Computed values

| Compound | System | Method | Remark | Result |
|---|---|---|---|---|
| unsupported 6-cation-layer (100) slab cleaved from ferroelectric o-HfO<sub>2</sub> (Pca21) | polar axis c, 1×2 cell, bare, doped with 2 Al for Hf and 1 O vacancy per 51 Å² cell, dopants in the middle layers | PBEsol on r2SCAN+rVV10 geometries | not checked against measurements; the doped film is only metastable | solution energy relative to corundum and monoclinic HfO<sub>2</sub> 1.110 eV per Al; absolute value of the change in the vacuum potential jump on dopant incorporation 0.32 eV |
| a free-standing (-111) film of 6 cation layers cut from monoclinic (P21/c) ZrO2 | bare, doped with 2 Al for Zr and 1 O vacancy per 44 Å² cell, dopants in the second cation layer | LDA on r2SCAN+rVV10 geometries | not checked against measurements | solution energy relative to corundum and monoclinic ZrO<sub>2</sub> 1.059 eV per Al; change in vacuum-level discontinuity on dopant incorporation (surface near the dopants minus remote surface) -0.20 eV |